Simulation summary

formula	space group	system	theory	remark	result
tetragonal SrMgAg₅ intermetallic	I4̄m2, #119	-0.75% [001] uniaxial strain	r2SCAN meta-GGA	without LO-TO splitting	top zone-centre optical mode 263 cm-1
WAlO4	Cmmm	+3.6% biaxial strain in the (010) plane, other dimensions held	HSE06 hybrid DFT	-	calculated VBM–CBM gap 0.00 eV